{"compound": "BaSn3Te4", "space_group": "Pm-3m, cubic", "method": "DFT-LDA", "remark": "doubtful: the cell and its end members may not have kept one structure", "ΔH_mix relative to SnTe (Fm-3m) and BaTe (Fm-3m) [meV per atom]": 85.03}
{"compound": "BaSnTe2", "space_group": "P4/mmm, tetragonal", "method": "PET-OMAD-S (machine-learned potential)", "remark": "doubtful: the cell and its end members may not have kept one structure", "ΔH_mix relative to SnTe (Fm-3m) and BaTe (Fm-3m) [meV per atom]": 81.25}